With r²SCAN+rVV10, we obtain for the (0001) surface of La$_3$SnO$_6$ (space group R$\bar{3}$) an electron affinity χ from a semilocal functional of 1.47 eV and an ionisation energy I at the semilocal level of 3.93 eV.
With r2SCAN, we obtain for CaMn2Bi2 (space group P-3m1) a mass per unit volume of 6.69 g/cc, an E$_{hull}$ (compound itself excluded from the hull) of -12 meV per atom and a cohesive energy (E$_{coh}$) of 3.04 eV atom⁻¹.
With HSE06+D3, we obtain for BiScO4 (space group P2/c) a volume per atom of 12.2 Å3/atom.
With r²SCAN+rVV10, we obtain for interstitial Ag in Cd3BeSe4 (space group P-43m) an effective volume of one added silver atom of 14.7 Å³ and a net spin moment change of the simulation cell after inserting one silver atom of 0.92 Bohr magnetons.
With r2SCAN, we obtain for the (101) surface of Ta$_3$Si (space group P4$_2$/n) a work function φ of 4.30 eV.
With HSE06, we obtain for Sc$_2$SiSe (space group I4$_1$/amd) a volume per atom of 20.4 Å3/atom.
With r²SCAN+rVV10, against HSE06's band edges, we obtain for the hydrogen interstitial in Cu$_2$CdGeTe$_4$ (space group I$\bar{4}$2m) a depth of the defect's deepest level from the nearer band edge of 0.21 eV, a donor level below the CBM of 0.21 eV, an acceptor charge transition level referenced to the VBM of 0.47 eV and a ΔE$_{form}$(H_i, q = +1) at the VBM of 1.40 eV.
With r2SCAN, we obtain for the (10$\bar{1}$1) surface of LiLa$_{12}$Ag$_3$Ge$_4$S$_{28}$ (space group P3) (remark: may be polar) a surface energy σ of 0.71 J/m^2.
Calculations on the (01$\bar{1}$1) surface of Lu$_2$O$_2$S (space group P$\bar{3}$m1) with HSE06, as a correction to r²SCAN+rVV10 yield an ionization potential from the HSE06 hybrid functional of 6.11 eV and a HSE06 electron affinity of 1.91 eV.
Calculations on interstitial H in Hf2GeN (space group P63/mmc) with r2SCAN yield a binding energy of a single interstitial H atom of -0.46 eV, an effective volume of one added hydrogen atom of 1.6 Å³ and a net spin moment change of the simulation cell after inserting one hydrogen atom of 0.00 Bohr magnetons.
Calculations on Nb4CoSi (space group P4/mcc) with r2SCAN yield a modulus of elasticity in shear of 109 GPa and a Young modulus of 276 GPa.
With r2SCAN, we obtain for the (010) surface plane of CeFe2Al10 (space group Cmcm, #63) a work function φ of 4.45 eV.
Calculations on the (210) surface of Dy$_3$InN (space group Pm$\bar{3}$m) with r2SCAN yield a work function φ of 3.24 eV.
With HSE06, we obtain for GaPO4 (space group C2221) a formation energy from the elements of -2.25 eV atom⁻¹. In experiments on GaPO4 (trigonal, P3121), the formation enthalpy is -1413 kJ/mol.
With r2SCAN, we obtain for Pd$_3$Bi$_2$As (space group Cmc2$_1$) a magnetization M of 0.00 μB per atom.
Calculations on Hf6ON (space group R-3) with r²SCAN+rVV10 yield a modulus of elasticity in shear of 91 GPa and a Young modulus of 231 GPa.